Compound & Symmetry & System & Theory & Remark & Result & measured \\
\hline
IrBiSb (iridium bismuth antimonide) & P21/c, monoclinic & - & r2SCAN & - & cell parameter a 6.805 Å; b-axis length 6.715 Å; unit cell dimension c 6.877 Å; calculated density 12.19 g/cc; ⟨d_NN⟩ 2.670 Å; conventional unit cell angle β 115.0 deg & - \\
Mg3Pb3P2TeO14 & P321, trigonal & silicon incorporated on the phosphorus sublattice, 1 in 4 & TM & - & total spin magnetic moment of the cell 0.994 Bohr magnetons; largest local magnetic moment (spin contribution) 0.118 Bohr magnetons & - \\
VNi6In intermetallic & P4/mmm, tetragonal & neutral interstitial nitrogen, 32-atom cell & LDA & - & density of states within about 0.4 eV of the Fermi energy 0.737 states/eV per atom & - \\
α-Nb2C & Pnma, orthorhombic & - & AM05 & - & density of states within about 0.4 eV of the Fermi energy 0.496 states/eV per atom & - \\
Sc8FeCu2 intermetallic & C2/m, monoclinic & (110) face, 8.9 Å film & LDA & - & workfunction 3.32 eV & - \\
Zr3GeO8 & I-42m, tetragonal & rhenium incorporated on the zirconium sublattice (4-fold site), 1 in 12 & HSE06 & - & calculated widest gap in the density of states around E_F 2.210 eV; calculated gap between the highest occupied and lowest unoccupied levels 1.704 eV; total spin magnetic moment of the cell 1 Bohr magnetons; largest local magnetic moment (spin contribution) 0.566 Bohr magnetons & - \\
Rb2CrCl4 (rubidium chromium chloride) & I4/mmm, tetragonal & (100) face, 12.4 Å film & r2SCAN & - & ⟨d_NN⟩ 2.694 Å; slab thickness between the outermost nuclei 10.29 Å; shortest interatomic distance 2.388 Å & - \\
SrAgCuSi2 (strontium silver copper silicide) & I-4m2, tetragonal & cadmium incorporated on the silver sublattice, 1 in 5 & r2SCAN & - & ΔE_sub 0.11 eV & - \\
Sc3PtZn3Si2 (scandium platinum zinc silicide) & P-62m, hexagonal & (10-10) face, 22.5 Å film & HSE12s & - & calculated E_g 0.00 eV & - \\
monoclinic LaNbO4 & - & selenium incorporated on the niobium sublattice, 1 in 4 & AM05 & - & total spin magnetic moment of the cell 1 Bohr magnetons; largest local magnetic moment (spin contribution) 0.233 Bohr magnetons & - \\
La2YSc intermetallic & R3m, rhombohedral & - & r2SCAN & - & calculated E_g 0.00 eV & - \\
cubic perovskite BaNbO3 & Pm-3m, cubic & germanium incorporated on the niobium sublattice, 1 in 8 & r2SCAN & - & cell parameter a 4.079 Å; average distance from the impurity site to the 6 nearest atoms 1.946 Å; per-atom volume change ΔV/V_0 -1.521 % & - \\
SrCa2Au & P4/mmm & neutral Ca vacancy, 32-atom cell & r2SCAN & - & density of states within about 0.4 eV of the Fermi energy 0.853 states/eV per atom & - \\
ordered Cd0.75Hg0.25S0.5Se0.5 & R3m, rhombohedral & indium incorporated on the mercury sublattice, 1 in 4 & r2SCAN+D4 & doubtful & ΔE_sub -0.56 eV & - \\
V5Al intermetallic & Cmmm, orthorhombic & - & BEEF-vdW & - & density of states within about 0.2 eV of the Fermi energy 1.018 states/eV per atom & - \\
PtPd5As (platinum palladium arsenide) & P4/mmm, tetragonal & neutral arsenic-on-palladium antisite (12-fold site), 28-atom cell & PBEsol & - & density of states within about 0.4 eV of the Fermi energy 0.733 states/eV per atom & - \\
La2Cu3Ga4Al intermetallic & P-4m2, tetragonal & - & r2SCAN & - & cell parameter a 4.231 Å; unit cell dimension c 10.46 Å & - \\
Ca3Cu7MgZn & R3m & - & N12 & - & atomic volume 17.0 Å³/atom & - \\
Y6GaSb2 (yttrium gallium antimonide) & P-62m, hexagonal & (10-10) face, 7.1 Å film & PBEsol & - & calculated E_g 0.00 eV & - \\
Sc3Ru2Al & P4/mmm & (110) surface, 6.9 Å film & PBEsol & - & workfunction 4.19 eV & - \\
TiTa5W6 & Immm & (001) surface, 20.3 Å film & PBEsol & - & density of states within about 0.2 eV of the Fermi energy 0.925 states/eV per atom & - \\
Zr2IrZn intermetallic & P21/m, monoclinic & (010) face, 8.6 Å film & r2SCAN & - & ⟨d_NN⟩ 2.659 Å; slab thickness between the outermost nuclei 6.893 Å; shortest interatomic distance 2.587 Å & - \\
SrSiO3 & P-1, triclinic & - & SevenNet-l3i5+D3(BJ) (machine-learned potential) & - & ΔH_f -3.09 eV atom⁻¹ & SrSiO3 (C2/c): formation enthalpy -1633.9 kJ/mol, or -3.3868 eV/atom (298 K) \\
FePt2 intermetallic & I4/mmm, tetragonal & - & r2SCAN & - & atomic volume 14.4 Å³/atom & - \\